DFT results

compound & case & functional & remark & result \\
\hline
amorphous In-Ga-Zn oxide (In:Ga:Zn = 2:3:1) & Ga atom (bonded to 5 O; 3.91 Å from the defect) at interstitial H (charge -1; as H on metal; nearest metals In at 1.8 Å, Ga at 1.9 Å, In at 2.5 Å, Zn at 2.6 Å and In at 3.2 Å) & LAK on r2SCAN geometries & such values missed their lab check; a learned potential made the glass; usually not the lowest form at this charge & quadrupole coupling C_Q of ⁷¹Ga -14.9 MHz \\
amorphous indium-gallium oxide (1:5 In:Ga) & Ga atom (neighbours O at 1.87, 1.87 and 1.91 Å; H at 1.62 Å; nearest metal Ga at 2.98 Å; 1.62 Å from the defect) at an O vacancy holding one H (charge -1; as H on metal; the missing O was bonded to 3 Ga; nearest metals Ga at 1.8 Å, Ga at 1.8 Å, Ga at 2.6 Å, Ga at 3.4 Å and Ga at 3.5 Å) & r2SCAN meta-GGA & such values missed their lab check; a learned potential made the glass; metals trap two of the electrons, and in HSE06 such forms are almost never as stable as charge +1; includes a lasting rearrangement of the glass & quadrupole coupling C_Q of ⁷¹Ga 9.5 MHz; field-gradient asymmetry η 0.77 \\
amorphous Ga-Zn oxide (Ga:Zn = 5:1) & Ga atom (bonded to 4 O; 2.33 Å from the defect) at interstitial H (charge -1; as a hydroxyl; nearest metals Ga at 2.3 Å, Ga at 2.4 Å, Ga at 2.4 Å, Zn at 2.7 Å and Ga at 3.1 Å) & LAK on r2SCAN geometries & such values missed their lab check; a learned potential made the glass; metals trap two of the electrons; includes a lasting rearrangement of the glass; the sign means little, as η is near 1 & quadrupole coupling C_Q of ⁷¹Ga -37.5 MHz \\
amorphous indium-gallium oxide (1:2 In:Ga) & Ga atom (bonded to 4 O; 3.04 Å from the defect) at an O vacancy holding two H (charge 0; as two H on metals; the missing O was bonded to 2 In and 1 Ga; nearest metals Ga at 1.9 Å, Ga at 2.7 Å, In at 2.9 Å, Ga at 3.2 Å and In at 3.3 Å) & r2SCAN meta-GGA & such values missed their lab check; a learned potential made the glass & quadrupole coupling C_Q of ⁷¹Ga -14.7 MHz; field-gradient asymmetry η 0.88 \\